DFT results

ordered MoS0.5Se1.5, two-dimensional crystal, +2.25% biaxial strain in its plane by LDA (remark: without LO-TO splitting) -> highest Γ-point phonon frequency 411 cm^-1
Ti3Co3Ge2Si [P-6] by SevenNet-0 (machine-learned potential) (remark: without LO-TO splitting) -> highest Γ-point phonon frequency 354 cm^-1